Q: What does r2SCAN molecular dynamics give for the Al PKA in aluminum antimonide (F$\bar{4}$3m, cubic) (primary knock-on atom with 4 bonds to Sb, initial kinetic energy 7.57 eV, directed along [0.34 0.92 -1], 49° from head-on with a bonded neighbor, aimed 1.1 Å wide of the Al atom 4.2 Å ahead, one 144-atom simulation at 0 K)?
A: The potential energy relative to the perfect crystal at 4.38 fs is 0.36 eV, the potential energy relative to the perfect crystal at 5.94 fs is 0.61 eV, the potential energy relative to the perfect crystal at 7.54 fs is 0.92 eV, the potential energy relative to the perfect crystal at 10.84 fs is 1.61 eV, the potential energy relative to the perfect crystal at 16.18 fs is 2.45 eV and the potential energy relative to the perfect crystal at 23.86 fs is 2.62 eV.

Task: estimate the r2SCAN result for a Zn atom (bonded to 5 O; 2.37 Å from the defect) at an O vacancy (charge +2; the missing O was bonded to 3 In and 1 Zn; nearest metals Zn at 2.4 Å, In at 2.4 Å, In at 2.5 Å, In at 2.7 Å and In at 2.9 Å) in amorphous In-Ga-Zn oxide (In:Ga:Zn = 1:3:6) (remark: not checked against measurements; a learned potential made the glass; includes a lasting rearrangement of the glass; without the cell's charged background, about 0.2 eV higher per unit of positive charge; with the core hole its sign may differ).
Answer: Zn 1s BE shift (initial state only) vs. mean Zn BE of the defect-free film 0.22 eV and change in the atom's initial-state Zn 1s binding energy on introducing the defect 0.01 eV

Q: What does LDA + Landauer transport give for Ni at the Σ9 (114)[1-10] symmetric tilt grain boundary in fcc Rh (substituting for Rh, 0.82 solute atoms per nm²) (remark: the same calculation in r2SCAN missed its lab check on pure metals' clean boundaries; what a magnetic solute adds depends strongly on the functional; the functionals differ on the solute's moment; may not be converged; its magnetic state is unsure)?
A: The RA_doped − RA_clean is 0 fΩ m², the resistance-area product is 0.417 fΩ m², the mean electron reflectivity is 49.6 % and the area-normalised Landauer conductance, G/A is 1.189 ×10¹⁵ S/m².

Q: What does HSE06 give for an As vacancy near the interface of pseudomorphic Al$_{0.25}$Ga$_{0.75}$As on GaAs(001) (5.0 Å into Al$_{0.25}$Ga$_{0.75}$As from interface no. 1, site having 1 Al and 3 Ga atoms as bonding partners) (remark: one site in one model; a metastable level; includes a wider rearrangement of the stack; this method missed its lab check)?
A: The defect transition level (+1/0) above E$_V$ of GaAs is 0.71 eV, the (+1/0) charge transition level below the CBM of GaAs is 0.54 eV, the defect transition level (+1/0) above E$_V$ of Al$_{0.25}$Ga$_{0.75}$As is 0.85 eV, the (+1/0) charge transition level below the CBM of Al$_{0.25}$Ga$_{0.75}$As is 0.72 eV, the defect transition level (0/-1) above E$_V$ of GaAs is 0.62 eV and the (0/-1) charge transition level below the CBM of GaAs is 0.63 eV.

Q: What does r2SCAN give for a Ga atom (bonded to 6 O; 3.79 Å from the defect) at interstitial H (charge +1; as a hydroxyl; nearest metals In at 2.6 Å, In at 2.6 Å, In at 2.6 Å, Zn at 2.7 Å and Zn at 3.0 Å) in a-InGaZnO$_4$ (cooling rate 3 K/ps) (remark: not checked against measurements; a learned potential made the glass; without the cell's charged background, about 0.2 eV higher per unit of positive charge; with the core hole its sign may differ)?
A: The Ga 1s BE shift (initial state only) vs. mean Ga BE of the defect-free film is 0.15 eV and the change in the atom's initial-state Ga 1s binding energy on introducing the defect is 0.10 eV.

Q: What does r2SCAN+rVV10 give for the band of the antisymmetric C-H stretch of CH2 bonded to C and three Ru (one mode per cell) at the reacting site after the step ZnEt2 → ZnEt* + Et* on clean Ru(0001) (cell covering 1.0 square nanometres) (remark: not checked against measurements; the product may have lower forms)?
A: The absolute IR intensity A per cell (E-field perpendicular to the surface) is 0.3 km/mol.

Task: estimate the DD-PBE0 on HSE06 geometries result for $\mathrm{Ir_{Si}}$ in alpha-quartz silicon dioxide (charge -2, spin 1/2, about C1 symmetry, nucleus: O with 1 Si at 1.58 Å and 1 Ir at 2.03 Å, 2.03 Å from the atom with the most spin) (remark: the sign means little, as η is near 1).
Answer: ¹⁷O NQCC 3.82 MHz

Task: estimate the BEEF-vdW on rev-vdW-DF2 geometries result for an ordered monolayer of the thiol C12H26S (R-SH → RS* + ½ H2, R = dodecyl) on bare WC(0001), ending in W (coverage 3.9 molecules nm⁻², 2 per surface cell) (remark: this kind of calculation missed its lab check; such changes were mostly too negative).
Answer: coating-induced work function change -2.09 eV

Task: estimate the r2SCAN-D4//ωB97X-D3(BJ) result for the gas-phase dissociative ionization e⁻ + MnCp(CO)2(CNMe) → MnCp(CO)2⁺ + CNMe + 2 e⁻ (CNMe: methyl isocyanide) (remark: the double hybrid and the other functionals disagree; a ground state's spin is unsure).
Answer: minimum energy thermochemically required for the reaction at 0 K 9.47 eV

Task: estimate the transition-state theory on r2SCAN+rVV10 result for one triplet O2 molecule in Al$_2$O$_3$ in non-crystalline form (at one cell's bottleneck, in a ring of 5 Al and 5 O atoms, centred 1.92 Å from the nearest atom of the undisturbed glass, closest contact O to Al 2.14 Å) (remark: not checked against measurements; a learned potential made the glass; the search can miss sites where the gas takes an electron or reacts; for the intact gas, which may also react with the glass; the gas is partly an ion, which semilocal DFT favours; some of the gas's spin passes to the glass; a lower path may be missing; uncertain by an order of magnitude or more; a real film may be far more permeable).
Answer: log₁₀ gas permeability in mol·m/(m²·s·Pa), that cell, dilute limit, 25 °C -80.6, log₁₀ gas permeability in mol·m/(m²·s·Pa), that cell, dilute limit, 200 °C -56.8 and log₁₀ gas permeability in mol·m/(m²·s·Pa), that cell, dilute limit, 400 °C -44.6

Task: estimate the r2SCAN result for $\mathrm{Cl_{i}}$ in diniobium nitride (P$\bar{3}$1m, trigonal) (other low-energy geometry: Cl_N with the ejected host N off-lattice, Cl–Nb coordination number 6, Cl offset 0.04 Å from the nearest ideal N site) (remark: not checked against measurements; the lowest interstitial has a host atom off its site, which may take a high barrier to reach).
Answer: ΔE without ZPE vs. the lowest-energy r2SCAN site (Cl next to 6 Nb and 1 N, host N off-lattice) 0.01 eV

Task: estimate the HSE06 on r2SCAN geometries result for an O atom (bonded to 2 In and 1 Ga; 2.57 Å from the defect) at interstitial H (charge +1; as a hydroxyl; nearest metals Ga at 2.3 Å, Ga at 2.7 Å, In at 2.7 Å, Ga at 2.8 Å and Ga at 2.9 Å) in indium gallium oxide (amorphous, 1 In per 2 Ga) (remark: such values missed their lab check; a learned potential made the glass; includes a lasting rearrangement of the glass).
Answer: NQCC C_Q for ¹⁷O 5.50 MHz

Task: estimate the r2SCAN result for an added F atom (bonded to 2 Hf at 2.08 Å with an angle of 142°; 2.7 Å into the monoclinic HfO2(001) from the electrode's outer plane) at F on O's site (2.7 Å into the monoclinic HfO2(001) from the electrode's outer plane) in a stack of Ti$_3$AlC(001)/m-HfO$_2$(001)/Ti$_3$AlC(001) stack (remark: one small model of the interface; atoms move off their sites; the stack's own moments are left out).
Answer: ground-state Bader charge of F -0.84 e and occupancy gain of the atom carrying the core hole (states within about ±1 eV of E$_F$) -0.01

Q: What does r2SCAN give for HfSi2 (Cmcm) (C49 structure, axes c < a < b, in tension along [100], other stresses relaxed) (remark: past the first instability in r2SCAN)?
A: The energy relative to the unstrained structure at 25% tensile strain is 397.0 meV atom⁻¹.

Task: estimate the r2SCAN+rVV10 result for planar-constrained hexagonal h-AlN with 8.33% of the cations replaced by Mg and 8.33% by Zr (lattice-matched in plane to wurtzite (0001), biaxially strained by +1%, one SQS supercell (Al$_{40}$Mg$_4$Zr$_4$N$_{48}$)).
Answer: ECN(Al) 3.7, mean Al bond length 1.861 Å, ECN(Mg) 4.3, mean Mg bond length 2.012 Å, ECN(Zr) 4.3 and mean Zr bond length 2.039 Å

Task: estimate the HSE06 result for $\mathrm{Ge_{Sb}}$ in BiSbTe$_3$ (P2/m, monoclinic) (ordered alloy).
Answer: Ge–Te nearest-neighbour bond length for charge -1 2.87 Å and germanium displacement from the lattice site in the -1 charge state 0.03 Å

Task: estimate the binary-encounter-Bethe (BEB) theory on G0W0 levels//ωB97X-D3(BJ) result for gaseous TiCl(OMe)2 (name: chlorodimethoxotitanium) (remark: not checked against measurements).
Answer: k$_{iz}$ (Maxwellian, T$_e$ = 2 eV) 4.2e-16 m³/s, k$_{iz}$ (Maxwellian, T$_e$ = 3 eV) 3.4e-15 m³/s, k$_{iz}$ (Maxwellian, T$_e$ = 5 eV) 2.2e-14 m³/s and k$_{iz}$ (Maxwellian, T$_e$ = 10 eV) 1.1e-13 m³/s

Q: What does r2SCAN with semicore states give for a Ga atom (bonded to 4 O at 1.83 to 1.86 Å) (the lower in coupling of 2 such) in gallium zinc oxide (amorphous, 1 Ga per 5 Zn) (quenched sample no. 4, free of defects) (remark: such values missed their lab check; a learned potential made the glass)?
A: The ⁷¹Ga quadrupole coupling constant (C_Q) is -18.4 MHz.

Task: estimate the HSE06 on r2SCAN geometries result for an O atom (bonded to 2 Ga and 1 Zn; 3.69 Å from the defect) at an O vacancy holding one H (charge -1; as H on metal; the missing O was bonded to 4 Zn; nearest metals Zn at 1.8 Å, Zn at 1.8 Å, Zn at 2.0 Å, Zn at 2.2 Å and Ga at 3.1 Å) in amorphous Ga-Zn oxide (Ga:Zn = 1:2) (remark: such values missed their lab check; a learned potential made the glass; it may ionize in a larger cell; metals trap two of the electrons, and in HSE06 such forms are almost never as stable as charge +1).
Answer: NQCC C_Q for ¹⁷O 5.30 MHz

Q: What does LAK on r2SCAN geometries give for an In atom (neighbours O at 2.07, 2.09, 2.14 and 2.24 Å; H at 1.80 Å; nearest metal Zn at 2.92 Å; 1.8 Å from the defect) at interstitial H (charge -1; as H on metal; nearest metals In at 1.8 Å, In at 1.9 Å, Zn at 2.8 Å, Ga at 2.9 Å and Zn at 3.2 Å) in a-InGaZnO (In:Ga:Zn = 5:1:3) (remark: such values missed their lab check, which had only other elements; a learned potential made the glass; usually not the lowest form at this charge)?
A: The quadrupole coupling constant C_Q of ¹¹⁵In is -185 MHz and the electric field gradient asymmetry parameter is 0.11.

Q: What does optB88-vdW//rev-vdW-DF2 give for *CH$_2$C(O)CHC(CH)O → *CH$_2$CCHC(CH)O + *O on the Al/Ru-terminated RuAl(110) facet (remark: not checked against measurements)?
A: The energy change of the surface reaction, each species adsorbed on its own is -0.42 eV.

Task: estimate the PBEsol result for vacancy-assisted diffusion of substitutional Ge on Pt sites in platinum (Fm$\bar{3}$m, cubic) (path: the lowest for long-range travel).
Answer: activation barrier for hopping 0.96 eV

Q: What does r2SCAN give for W on Ga's site with added H near the interface of amorphous Al2O3 on β-Ga2O3(-201) (0.3 Å into the β-Ga2O3 from interface 1) (remark: one site in one model; the passivant doesn't stay bonded at the defect; this method missed its lab check)?
A: The d(O-H), q = +4 is 1.010 Å, the harmonic O–H stretching wavenumber in charge state +4 is 2829 cm-1, the anharmonic ν(O-H), q = +4 is 2360 cm-1, the harmonic ν(O-D) at q = +4 is 2059 cm-1 and the O-D local vibrational mode (LVM) frequency with anharmonic correction, charge state +4 is 1818 cm-1.

Task: estimate the rev-vdW-DF2//r2SCAN+rVV10 result for the reaction Hf* + 4 F* + N2H4(g) → Hf vacancy + HfF4(N2H4)(g) at a top Hf atom (originally bonded to 6 F) on HfF4(100) (1.52 nm² cell) (remark: not checked against measurements).
Answer: energy of the overall reaction per atom removed 1.69 eV

Q: What does r2SCAN+rVV10//rev-vdW-DF2 give for c-[CCHCHCHCHCH]* + O* → c-[CCCHCHCHCH]* + OH* on Ir(100) (remark: the same calculation in rev-vdW-DF2 missed its lab check; the barrier may be too low, as DFT didn't follow the whole path)?
A: The activation energy E$_a$ (reference: reactants adsorbed separately) is 0.81 eV.

Q: What does ωB97X-D3(BJ) give for the product complex of the gas-phase ligand exchange WO2Cl2 + Al(C2H5)3 → WO2(C2H5)Cl + Al(C2H5)2Cl (singlet)?
A: The ΔS with respect to the free reactants at 298 K and 1 bar is -197.3 J/(mol K), the oxygen–aluminum interatomic distance for the additional bond joining the reactants is 1.87 Å, the order of the additional oxygen-aluminum bond between the two reacting species from Mayer analysis is 0.64 and the net charge of the first reactant fragment from Hirshfeld population analysis is -0.08 e.

Task: estimate the transition-state theory with Eckart tunneling on ωB97M-V//ωB97X-D3(BJ) result for the gas-phase insertion Si(CH3)4 + SiHCl → CH3SiHClSi(CH3)2CH3 (remark: this method missed its lab check on rates; may be far slower at low pressure).
Answer: log₁₀ reaction probability per collision (100 °C, high-pressure limit) -15.5, log₁₀ reaction probability per collision (200 °C, high-pressure limit) -13.4, log₁₀ reaction probability per collision (300 °C, high-pressure limit) -11.9 and log₁₀ reaction probability per collision (400 °C, high-pressure limit) -10.9

Q: What does HSE06 give for B on Si's site with added H near the interface of nitrided SiO2 on the polar faces of 4H-SiC (3.7 Å into the 4H-SiC from interface 1, the Si face, (0001), of 4H-SiC against nitrided SiO2) (remark: one site in one model; not checked against measurements)?
A: The binding energy with respect to atomic H (positive = exothermic binding), q = 0 → 0 is 3.86 eV, the binding energy with respect to atomic H (positive = exothermic binding), q = -1 → -1 is 1.34 eV, the energy required to remove the bound H as a free atom when the Fermi level lies at the 4H-SiC valence band maximum (VBM) is 3.86 eV, the H binding energy relative to the gas-phase atom (positive when bound, E$_F$ midway between the VBM and CBM of 4H-SiC) is 3.27 eV and the H binding energy relative to the gas-phase atom (positive when bound, electron chemical potential at the 4H-SiC CBM) is 1.71 eV.

Task: estimate the HSE06-D3(BJ)//r2SCAN+rVV10 result for the reaction N-SiH2(NEt2)* + N2H4 → N-SiH2(NHNH2)* + HNEt2 (co-reactant's ligand exchange; following N-H* + SiH2(NEt2)2 → N-SiH2(NEt2)* + HNEt2; the grafted Si is bonded to one NH of the surface) on β-Si$_3$N$_4$(0001) with respective NH$_2$ and NH surface densities of 6.0 and 6.0 nm⁻² (calculated in a cell of 1.50 square nanometers).
Answer: energy of the slab's lowest unoccupied state relative to the vacuum level after reaction and removal of any gas-phase product -0.83 eV

Task: estimate the r2SCAN ΔSCF on r2SCAN+rVV10 geometries result for a C atom (in C6H16N2Zr; bonded to 2 H, N and C; one of 2 alike) of the adsorbed product of the step O-H* + O-Zr(NEtMe)3* → (O)2Zr(NEtMe)2* + HNEtMe (earlier: Zr(NEtMe)4 binds at O-H and loses NEtMe as HNEtMe) on hydroxylated h-La$_2$O$_3$(0001) with 10.0 OH nm⁻² (coverage = 0.83/nm2) (remark: its lab check passed, but had no case like this; one of several forms of this termination; the surface is metastable, as it has a lower form; the product may have lower forms; a little less sure, as it converged slowly).
Answer: E$_B$(C 1s) (adsorbate-free surface E$_{vac}$ = 0, calibrated to one experimental line) 289.13 eV

Task: estimate the RPBE on r2SCAN geometries result for Ge substituting for Os at the I2 intrinsic stacking fault on (0001) in osmium (P6$_3$/mmc, hexagonal) (remark: not checked against measurements; the reference site may not be converged).
Answer: E$_{seg}$ at the site nearest the fault plane, negative for binding -0.629 eV

Task: estimate the r2SCAN+rVV10 result for a Si dangling bond (backed by three C) near the interface of Al2O3 on 4H-SiC(0001) (0.8 Å into the 4H-SiC from interface 1, the Si face, (0001), of 4H-SiC against Al2O3, total charge 0, reaction: Si• + HCl → Si-Cl + H) (remark: one path at one site in one model; a doubtful saddle; no saddle lies above both ends; the path dips below its end; not checked against measurements).
Answer: reverse barrier 0.78 eV